Calculated properties

## β-Si₃N₄(0001) terminated with 6.0 NH₂/nm² and 6.0 NH/nm², etch step (*N)2(*NH)Si(NH2) + HF(g) + NH3(g) → (*N)(*NH)SiF(NH2) + *NH + NH3(g) (HF breaking the Si-N back bond (to *N), with NH3 as the proton's relay), surface unit cell of 1.50 nm²
RPBE//r2SCAN+rVV10 results
remark: r2SCAN+rVV10 missed its lab check on barriers; a better way to the gas may need less
overall activation barrier including product desorption (maximum energy increase from any state to a subsequent one): 2.05 eV